{"compound": "amorphous SiO2 with 4.1 OH per nm²", "system": "reaction Ru(acac)2(CO)2 → Ru(acac)2(CO)* + CO (Ru(acac)2(CO)2 = bis(acetylacetonato)dicarbonylruthenium) at a full inhibitor layer of bis(dimethylamino)dimethylsilane (bound by SiMe2(NMe2)2 + H* → SiC4H12N* + C2H7N; 2.1 per nm²), 1.45 nm² cell, gas at 10 Pa", "method": "transition-state theory on ωB97M-V//r2SCAN+rVV10", "remark": "not checked against measurements; one patch of a glass that a learned potential made; the slab has a lower form; with estimated vibrations", "decadic logarithm of the rate coefficient in s⁻¹ for reaction out of the adsorbed state at 250 °C": -7.2}
{"compound": "ferroelectric LiTaO₃", "system": "substitutional Si impurity at the Ta site (Si_Ta)", "method": "HSE06", "nearest-neighbour Si–O distance, charge state +3 [angstrom]": 1.60, "magnitude of the Si displacement from its lattice site for defect charge +3 [angstrom]": 0.95, "nearest-neighbour Si–O distance, charge state -1 [angstrom]": 1.78, "magnitude of the Si displacement from its lattice site for defect charge -1 [angstrom]": 0.01}
{"compound": "Pt₂Si", "space_group": "I4/mmm", "system": "Pt antisite on the Si site (Pt_Si)", "method": "r2SCAN + dilute-defect thermodynamics with r2SCAN vibrations", "remark": "not checked against measurements", "lg cd at thermal equilibrium, 400 °C, stoichiometric material, cd per lattice site": -20.2, "base-10 logarithm of the equilibrium number of defects per lattice site at 400 °C in off-stoichiometric material with 0.2 at.% excess platinum": -10.0, "base-10 logarithm of the equilibrium number of defects per lattice site at 400 °C in off-stoichiometric material with 0.2 at.% excess silicon": -38.2}
{"compound": "solid Al2(NEt2)2H4", "system": "P21/c phase, molecular solid, 2 formula units in each primitive cell", "method": "r2SCAN-D4//rev-vdW-DF2", "remark": "the same calculation in rev-vdW-DF2 missed its lab check on differences between like compounds; melting and decomposition are ignored; this method overstates metal-organics' vapor pressures, on average over tenfold; a very soft mode may overstate the entropy and pressure", "vapour pressure at 25 °C expressed as log₁₀(p/Pa)": 1.7, "vapour pressure at 50 °C expressed as log₁₀(p/Pa)": 2.7, "vapour pressure at 100 °C expressed as log₁₀(p/Pa)": 4.4, "vapour pressure at 150 °C expressed as log₁₀(p/Pa)": 5.7, "T_sub(P_vap = 1 Torr) [K]": 308}
{"compound": "interstitial O near the interface of amorphous SiO2 on amorphous InGaZnO4", "system": "3.2 Å into the amorphous InGaZnO4 from interface 2, bonded to 2 In + 1 O at charge +1, bonded to 3 In + 1 Zn at charge -2", "method": "TASK", "remark": "one site in one model; shallow levels aren't counted; includes a wider rearrangement of the stack", "stable charge state at the VBM of amorphous InGaZnO₄ [e]": 1, "stable charge state at the CBM of amorphous InGaZnO₄ [e]": -2}
{"compound": "MoSi2", "space_group": "I4/mmm", "system": "C11b structure, in uniaxial strain normal to (110), lateral lattice held", "method": "PBEsol", "remark": "past the first instability in r2SCAN", "true stress σ at a tensile strain of 12% [GPa]": 34.7, "true stress σ at a tensile strain of 15% [GPa]": 38.2, "true stress σ at a tensile strain of 18% [GPa]": 40.3, "true stress σ at a tensile strain of 21% [GPa]": 41.2, "true stress σ at a tensile strain of 24% [GPa]": 41.2, "true stress σ at a tensile strain of 27% [GPa]": 40.4}
{"compound": "SiF₂* → SiF* + F* on the Si-terminated NbSi₂(101̄2) surface", "method": "rev-vdW-DF2", "remark": "not checked against measurements", "reaction energy for separately adsorbed reactants and products [eV]": -0.26}
{"compound": "amorphous indium-zinc oxide (1:3 In:Zn)", "system": "O atom (bonded to 2 In and 2 Zn; 3.02 Å from the defect) at an O vacancy (charge 0; the missing O was bonded to 2 In and 2 Zn; nearest metals In at 1.7 Å, Zn at 2.3 Å, In at 2.5 Å, Zn at 2.6 Å and Zn at 3.1 Å)", "method": "LAK on r2SCAN geometries", "remark": "such values missed their lab check; a learned potential made the glass; it may ionize in a larger cell; includes a lasting rearrangement of the glass", "C_Q (e²qQ/h) of ¹⁷O [MHz]": 1.75}
{"compound": "Al₀.₆₇Sc₀.₃₃N constrained to the flat-layered hexagonal structure and containing 6.25% Be on a cation basis plus compensating V_N on 2.08% of the N sublattice", "system": "fully relaxed Al₂₉Sc₁₆Be₃N₄₇ supercell, one special quasi-random structure", "method": "LDA", "remark": "not checked against measurements", "ΔE relative to wurtzite [meV per formula unit]": 48.3}
{"compound": "BN", "space_group": "F-43m", "system": "Zn on B's site at the coherent twin boundary on (111), a rotation twin, charge -1", "method": "PBEsol on r2SCAN geometries", "remark": "not checked against measurements", "dopant segregation energy at the site closest to the fault plane, taken from the side of the polar fault with the lower dopant energy, negative values meaning segregation is favored [eV]": -0.142}
{"compound": "CH₃CHCHCH₂ adsorbed on the Ru(101̄1) surface", "method": "rev-vdW-DF2", "q_Bader(ads) [e]": -0.42, "work function shift on adsorption at 1 adsorbate per 0.93 nm² [eV]": -0.87, "harmonic ν_max of the adsorbate [cm⁻¹]": 3041}
{"compound": "V_O plus 2 N replacing 2 neighboring O, near the a-Al₂O₃/a-InGaZnO₄ heterointerface", "system": "depth in a-Al₂O₃ = 2.0 Å, relative to interface 1", "method": "HISS", "remark": "one site in one model; one charge is only metastable; the glass itself may hold the carrier; includes a wider rearrangement of the stack; the same calculation in HSE06 missed its lab check", "defect level (+1/0) above EV of a-InGaZnO₄ [eV]": 3.73}
{"compound": "a free-standing (101) film of 5 cation layers cut from tetragonal (P42/nmc) ZrO2", "system": "indexed on a 3.6 × 3.6 × 5.2 Å cell, with 1 HCl taken up on each face per 45 Å² cell", "method": "one-shot HSE06 on r2SCAN+rVV10 orbitals and geometries", "remark": "this method missed its lab check; sensitive to the arrangement of H; the k-mesh can miss a band edge", "mean bulk-based ionization potential (IP) of the top and bottom surfaces [eV]": 8.86}
{"compound": "Ba-doped tetragonal (P42/nmc) ZrO₂ with Ba on 3.12% of cation sites and compensating vacancies on 1.56% of O sites", "system": "in-plane lattice fixed to the polar phase's (111) plane at +3% biaxial strain, most stable orientation of this phase, one Zr₃₁BaO₆₃ special quasirandom structure", "method": "LDA", "remark": "not checked against measurements; the tetragonal cell is distorted, and is tetragonal only on average", "⟨ε∞⟩": 5.39}
{"compound": "*MoOF₄ + *H → *MoOF₃ + *HF on Mo(110)", "method": "optB88-vdW//rev-vdW-DF2", "remark": "the same calculation in rev-vdW-DF2 missed its lab check; the saddle is only one stage's, and another may be higher; DFT didn't follow the whole path", "activation barrier with respect to the separately adsorbed reactants [eV]": 1.52}
{"compound": "single gas-phase pair of neutral Ni and Zn atoms", "system": "lowest electronic state found, positive when Zn carries the partial positive charge", "method": "scalar-relativistic r2SCAN", "dipole moment with the atoms 0.6 Å apart [D]": -0.15, "dipole moment with the atoms 0.7 Å apart [D]": -1.07, "dipole moment with the atoms 0.8 Å apart [D]": -1.82, "dipole moment with the atoms 0.9 Å apart [D]": -1.18, "dipole moment with the atoms 1 Å apart [D]": -0.40, "dipole moment with the atoms 1.1 Å apart [D]": -0.26}
{"compound": "surface dissociation step AlFI₃* + * → AlI₃* + F* on Al/Rh-terminated RhAl(110)", "method": "harmonic transition-state theory on RPBE//rev-vdW-DF2", "remark": "only an estimate, as no saddle converged; further bonds break past the saddle", "log10 of the reverse rate constant in s⁻¹ at 300 °C, per site at unit coverages": 9.4}
{"compound": "gaseous SiHMe(OEt)2⁺", "system": "doublet, cation of: diethoxy(methyl)silane (DEMS)", "method": "ωB97X-D3(BJ)", "Si(center)–H(ligand) distance [angstrom]": 1.476, "Si(center)–C(ligand) distance [angstrom]": 2.134, "shortest Si–O bond length (central atom to ligand) [angstrom]": 1.581, "longest Si(center)–O(ligand) distance [angstrom]": 1.587, "C–Si–H angle [degrees]": 96, "smallest C–Si–O bond angle [degrees]": 102}
{"compound": "Al at the coincidence interface of Mo(110) with O-terminated α-quartz SiO2(0001)", "system": "substituting on the most open Mo site, one solute atom per 1.19 nm², matched at 17:6 surface cells, rotated by 4.7°, SiO2 strained by -0.9% and -4.3%", "method": "r2SCAN", "remark": "not checked against measurements; an idealized interface, with no sites tried inside the SiO2; the partner has distorted", "ΔE_seg (bulk Mo substitutional reference, negative = exothermic segregation) [eV]": 0.13}
{"compound": "normal Al-O bond near the interface of a-Al₂O₃ on a-In₃GaZn₂O₈", "system": "2.8 Å into the amorphous Al2O3 from interface 2, total charge 0, reaction: Al-O + H2 → Al-H + H-O", "method": "HISS", "remark": "one path at one site in one model; not checked against measurements", "EIS relative to neutral site + H₂(g) [eV]": 1.41, "transition-state energy, ETS, with the bare neutral site and H₂ in the gas phase as the energy zero [eV]": 1.99}
{"compound": "CuAl2", "space_group": "I4/mcm", "system": "Rh migration by the vacancy mechanism, on Al's site, paired with a vacancy of Al", "method": "r2SCAN", "QB(Rh, TS) from Bader charge analysis [e]": -1.84, "Rh magnetic moment at the saddle point [μB]": 0.0, "relaxation volume ΔV_rel at the transition state [Å^3]": -11.2, "closest Rh-Al contact in the saddle-point configuration [angstrom]": 2.39, "closest Rh-Cu contact in the saddle-point configuration [angstrom]": 2.51}
{"compound": "diamond (C)", "system": "substitutional Zr impurity (Zr_C)", "method": "HSE06", "remark": "not converged with the cell's size", "0–0 transition energy for hole capture starting from charge state -1 [eV]": 4.79, "relaxation energy for hole capture in charge state -1 [eV]": 0.26, "mean phonon energy ħω for hole capture at q = -1 [meV]": 45, "classical barrier for nonradiative hole capture in charge state -1 [eV]": 19.34, "emission peak energy for radiative hole capture in charge state -1 [eV]": 4.52, "PL FWHM (300 K, hole capture, initial charge -1) [eV]": 0.31}
{"compound": "gas-phase reaction Pb(NMe2)3 → Pb(NMe2)2 + NMe2", "method": "a collision-limit estimate on ωB97M-V//PBE0-D3(BJ)", "remark": "not checked against measurements; at the collision or kT/h limit", "log10 of the upper-bound first-order rate constant (s⁻¹) in the high-pressure limit at 200 °C": 13.0, "log10 of the upper-bound first-order rate constant (s⁻¹) in the high-pressure limit at 300 °C": 13.1}
{"compound": "Cl on the Ni site at the (110) twin boundary in MnP-type NiSi", "system": "most favorable segregation site, 1 solute per 0.68 nm²", "method": "r2SCAN", "distance from the Cl solute to the nearest Si atom [angstrom]": 2.13, "distance from the Cl solute to the nearest Ni atom [angstrom]": 2.29, "Bader charge of the Cl solute [e]": -0.88, "chlorine solute atomic volume from Voronoi analysis [Å^3]": 15.2}
{"compound": "adlayer of chd on Rh(111)", "system": "1.01 nm² cell, chd: 1,3-cyclohexadiene", "method": "rev-vdW-DF2", "work function for an areal density of 1.0 adsorbates per nm² [eV]": 4.44, "layer-averaged Bader charge of the adsorbates at a surface density of 1.0 nm⁻² [e]": -0.10, "work function for an areal density of 2.0 adsorbates per nm² [eV]": 4.01, "layer-averaged Bader charge of the adsorbates at a surface density of 2.0 nm⁻² [e]": -0.20, "work function for an areal density of 3.0 adsorbates per nm² [eV]": 3.76, "layer-averaged Bader charge of the adsorbates at a surface density of 3.0 nm⁻² [e]": -0.26}
{"compound": "the reaction AlCpCl* → AlCl* + (Cp)* on Al-terminated Al3Ta(110)", "method": "harmonic transition-state theory on rev-vdW-DF2", "remark": "this method missed its lab check on barriers", "200 °C forward rate constant, log10(k/s⁻¹)": 5.3, "300 °C forward rate constant, log10(k/s⁻¹)": 6.6, "400 °C forward rate constant, log10(k/s⁻¹)": 7.6, "log10 of the reverse rate constant in s⁻¹ at 300 °C, per site at unit coverages": 10.7}
{"compound": "Ga on Te's site in free-standing monolayer 2H-MoTe2", "method": "r2SCAN+rVV10", "remark": "such values missed their lab check", "(+1/0) level relative to the valence band maximum [eV]": -0.18, "(+1/0) level's depth below the conduction band minimum [eV]": 1.35, "Fermi-level position of the +1/0 charge-state transition, with the vacuum level as zero [eV]": -5.25, "(0/-1) level relative to the valence band maximum [eV]": 0.55, "(0/-1) level's depth below the conduction band minimum [eV]": 0.63, "Fermi-level position of the 0/-1 charge-state transition, with the vacuum level as zero [eV]": -4.53}
{"compound": "NiAl", "space_group": "Pm3̄m", "system": "vacancy-mediated Cu diffusion, Ni sublattice, paired with V_Ni, rich limits at the elemental references or the onset of spontaneous vacancy formation, other compounds not considered", "method": "PBEsol on r2SCAN geometries", "remark": "the same calculation in r2SCAN missed its lab check; an upper bound; diffusion in real samples may be far faster", "activation energy of diffusion with equilibrium vacancies, Ni-rich [eV]": 3.79, "activation energy of diffusion with equilibrium vacancies, Al-rich [eV]": 2.67}
{"compound": "the reaction CH2N* → CH2* + N* on Si-terminated IrSi(011) (axes b < a < c)", "method": "rev-vdW-DF2", "dTS(C-N), breaking bond [angstrom]": 1.89, "absolute value of the transition-state imaginary frequency, frozen slab [cm⁻¹]": 528, "Bader charge on the adsorbate in the transition state (net) [e]": -1.58, "ZPE difference between transition state and initial state [eV]": -0.05}
{"compound": "reactant complex for gas-phase oxidative addition of CH₃CH₂I to Ru(C₆H₆) to give Ru(C₂H₅)(C₆H₆)I", "system": "in the S = 1 spin state", "method": "ωB97X-D3(BJ) (ωB97X-V for some structures)", "S − ΣS(free reactants) at 298 K, 1 bar [J/(mol K)]": -133.0}
{"compound": "gas-phase dissociation SnCl(OEt)⁺ → Sn(OEt) + Cl⁺", "method": "ωB97M-V//ωB97X-D3(BJ)", "remark": "not checked against measurements", "energy of dissociation at 0 K [eV]": 8.01}
{"compound": "gaseous allyl⁻", "system": "singlet, anion of: allyl radical", "method": "ωB97X-D3(BJ)", "ZPVE [eV]": 1.732, "lowest harmonic frequency [cm⁻¹]": 312, "max. harmonic vib. freq. [cm⁻¹]": 3202}